Simulation summary

anti-K2NiF4-type Ca$_4$Bi$_2$O, interstitial silver atom (Ag$_{\mathrm{i}}$)
functional: the study of a defect (r²SCAN+rVV10, against HSE06's band edges)
defect formation energy at mid-gap under the most favorable growth conditions: 0.86 eV
interstitial E$_f$ at E$_F$ = E$_g$/2 (elemental chemical potential): 0.86 eV

realgar (As4S4) (P21/c), Pb on As's site
functional: the study of a defect (r²SCAN+rVV10, against HSE06's band edges)
defect formation energy at mid-gap under the most favorable growth conditions: 1.18 eV

magnesium zirconium oxide (MgZrO$_3$) (R3c), interstitial hydrogen atom (H$_{\mathrm{i}}$)
functional: the study of a defect (r²SCAN, against HSE06's band edges)
defect formation energy at mid-gap under the most favorable growth conditions: 0.94 eV

PbSnTe2 (R-3m), interstitial Li
functional: the study of a defect (r²SCAN+rVV10, against HSE06's band edges)
defect formation energy at mid-gap under the most favorable growth conditions: 0.78 eV
interstitial E$_f$ at E$_F$ = E$_g$/2 (elemental chemical potential): -0.71 eV

yttrium tantalum nitride (YTa$_3$N$_6$) (P2$_1$/m), interstitial sodium atom (Na$_{\mathrm{i}}$)
functional: the study of a defect (r²SCAN, against HSE06's band edges)
defect formation energy at mid-gap under the most favorable growth conditions: 3.78 eV
interstitial E$_f$ at E$_F$ = E$_g$/2 (elemental chemical potential): 2.71 eV

SnGe$_7$Te$_8$ (R3m), interstitial nickel atom (Ni$_{\mathrm{i}}$)
functional: the study of a defect (r²SCAN+rVV10, against HSE06's band edges)
defect formation energy at mid-gap under the most favorable growth conditions: 1.18 eV
interstitial E$_f$ at E$_F$ = E$_g$/2 (elemental chemical potential): 0.65 eV

Sb2Se2S (R-3m), V on Sb's site
functional: the study of a defect (r²SCAN+rVV10, against HSE06's band edges)
defect formation energy at mid-gap under the most favorable growth conditions: 0.42 eV

Zn$_4$Te$_3$Se (P-43m), interstitial magnesium atom (Mg$_{\mathrm{i}}$)
functional: the study of a defect (r²SCAN+rVV10, against HSE06's band edges)
defect formation energy at mid-gap under the most favorable growth conditions: 1.86 eV
interstitial E$_f$ at E$_F$ = E$_g$/2 (elemental chemical potential): 0.57 eV

AgMg2InTe4 (I-42m), Cd on In's site
functional: the study of a defect (r²SCAN+rVV10, against HSE06's band edges)
defect formation energy at mid-gap under the most favorable growth conditions: 0.29 eV

calcium tin oxide (Ca$_6$Sn$_2$O) (Fm-3m), interstitial magnesium atom (Mg$_{\mathrm{i}}$)
functional: the study of a defect (r²SCAN, against HSE06's band edges)
defect formation energy at mid-gap under the most favorable growth conditions: 2.99 eV
interstitial E$_f$ at E$_F$ = E$_g$/2 (elemental chemical potential): 2.80 eV

zinc telluride (ZnTe) (P6$_4$22), interstitial palladium atom (Pd$_{\mathrm{i}}$)
functional: the study of a defect (r²SCAN+rVV10, against HSE06's band edges)
defect formation energy at mid-gap under the most favorable growth conditions: 0.87 eV
interstitial E$_f$ at E$_F$ = E$_g$/2 (elemental chemical potential): 0.24 eV

MgZnSeS (P3m1), phosphorus at the sulfur position (PS)
functional: the study of a defect (r²SCAN, against HSE06's band edges)
defect formation energy at mid-gap under the most favorable growth conditions: 1.28 eV

beta-Y$_2$Si$_2$O$_7$, interstitial sulfur atom (S$_{\mathrm{i}}$)
functional: the study of a defect (r²SCAN, against HSE06's band edges)
defect formation energy at mid-gap under the most favorable growth conditions: 3.46 eV
interstitial E$_f$ at E$_F$ = E$_g$/2 (elemental chemical potential): 3.46 eV

yttrium scandium oxide (Y$_3$ScO$_6$) (R-3), oxygen self-interstitial (O$_{\mathrm{i}}$)
functional: the study of a defect (r²SCAN, against HSE06's band edges)
defect formation energy at mid-gap under the most favorable growth conditions: 0.63 eV
interstitial E$_f$ at E$_F$ = E$_g$/2 (elemental chemical potential): -0.47 eV
ΔH$_f$ of the defect at E$_F$ = E$_{VBM}$ + E$_g$/2 on its energetically preferred site, in its most favorable growth limit: 0.63 eV

Hf(CN$_2$)$_2$ (Pbcn), aluminum at the hafnium position (AlHf)
functional: the study of a defect (r²SCAN, against HSE06's band edges, with one trapped carrier's self-interaction removed)
defect formation energy at mid-gap under the most favorable growth conditions: 1.42 eV

Cu2HgSiTeS3 (Cm), interstitial H
functional: the study of a defect (r²SCAN, against HSE06's band edges)
defect formation energy at mid-gap under the most favorable growth conditions: 1.41 eV

magnesium tantalum nitride (MgTa$_2$N$_4$) (Cmcm), interstitial nickel atom (Ni$_{\mathrm{i}}$)
functional: the study of a defect (r²SCAN, against HSE06's band edges)
defect formation energy at mid-gap under the most favorable growth conditions: 1.35 eV
interstitial E$_f$ at E$_F$ = E$_g$/2 (elemental chemical potential): 1.35 eV

Hf$_2$ON$_2$ (P1), interstitial zinc atom (Zn$_{\mathrm{i}}$)
functional: the study of a defect (r²SCAN, against HSE06's band edges)
defect formation energy at mid-gap under the most favorable growth conditions: 2.31 eV
interstitial E$_f$ at E$_F$ = E$_g$/2 (elemental chemical potential): 2.31 eV

β-Ga$_2$O$_3$, platinum at the gallium position (PtGa)
functional: the study of a defect (r²SCAN, against HSE06's band edges, with one trapped carrier's self-interaction removed)
defect formation energy at mid-gap under the most favorable growth conditions: 0.24 eV

scheelite-type VScO4, sodium-on-scandium substitution
functional: the study of a defect (r²SCAN, against HSE06's band edges)
defect formation energy at mid-gap under the most favorable growth conditions: 2.07 eV

Bi$_2$O$_2$S (Pnnm), phosphorus at the bismuth position (PBi)
functional: the study of a defect (r²SCAN, against HSE06's band edges)
defect formation energy at mid-gap under the most favorable growth conditions: 1.55 eV

InGa3N4 (Cm), Pd on Ga's site
functional: the study of a defect (r²SCAN, against HSE06's band edges)
defect formation energy at mid-gap under the most favorable growth conditions: 5.48 eV
ΔH$_f$ of the defect at E$_F$ = E$_{VBM}$ + E$_g$/2 on its energetically preferred site, in its most favorable growth limit: 5.48 eV

GaGe$_2$Sb (I-42d), interstitial nickel atom (Ni$_{\mathrm{i}}$)
functional: the study of a defect (r²SCAN+rVV10, against HSE06's band edges)
defect formation energy at mid-gap under the most favorable growth conditions: 1.79 eV
interstitial E$_f$ at E$_F$ = E$_g$/2 (elemental chemical potential): 1.22 eV

Ag3InGa2Se6 (I-4), interstitial H
functional: the study of a defect (r²SCAN+rVV10, against HSE06's band edges)
defect formation energy at mid-gap under the most favorable growth conditions: 1.41 eV